First-principles data

crystal & space group & system & method & remark & γ$_{surf}$ [J m⁻²] & experiment \\
\hline
Bi2Pd & I4/mmm & (100) surface, 8.4 Å film & DFT-PBE & - & 0.52 & - \\
AuCuSn$_{2}$(010) slab & Imm2 & 10.5 Å thick & PET-OMat-S (machine-learned potential) & - & 0.87 & - \\
NiCuZn$_{2}$(110) slab & Pmmm & 4.2 Å thick & DFT-PBEsol & - & 1.44 & - \\
LaTaO4 & Cmc21 & (010) surface, 7.5 Å film & SevenNet-0 (machine-learned potential) & - & 0.71 & - \\
Fe4CoNi2 & R-3m & (0001) surface, 11.5 Å film & PET-OMat-S (machine-learned potential) & - & 2.18 & - \\
HfTiSi$_{2}$(010) slab & Pmc2$_{1}$ & 5.1 Å thick & DFT-PBE & - & 2.32 & - \\
Ni3Al4 & C2/m & (110) surface, 10.9 Å film & AM05 & doubtful: it includes the strain energy of another functional's geometry & 1.67 & - \\
Ni$_{2}$Cu$_{3}$(10$\bar{1}$1) slab & R$\bar{3}$m & 8.7 Å thick & PET-OMat-S (machine-learned potential) & - & 2.01 & - \\
PtAu(11$\bar{2}$0) slab & P$\bar{6}$m2 & 7.0 Å thick & DFT-PBEsol & - & 1.69 & - \\
MgZn4S5 & R3m & (11-20) surface, 5.8 Å film & DFT (LDA) & doubtful: it includes the strain energy of another functional's geometry & 0.74 & - \\
Ti & P6/mmm & (0001) surface, 14.9 Å film & DFT (r2SCAN) & - & 2.03 & Ti (phase not stated): mean surface energy 1.7 J/m² (high temperature, printed temperature unit doubtful) \\
Fe3Co2Al & P4/mmm & (110) surface, 3.9 Å film & DFT-PBEsol & - & 2.34 & - \\
KH(110) slab & Fm$\bar{3}$m & 4.0 Å thick & PET-OMat-S (machine-learned potential) & - & 0.25 & - \\
Hf$_{3}$Si$_{2}$(100) slab & P4/mbm & 14.0 Å thick & DFT-PBEsol & - & 2.59 & - \\
Pd2Al & Pnma & (010) surface, 8.2 Å film & SevenNet-0 (machine-learned potential) & - & 1.41 & - \\
rutile-type CrO$_{2}$(100) slab & - & 6.6 Å thick & DFT-PBEsol & - & 1.23 & - \\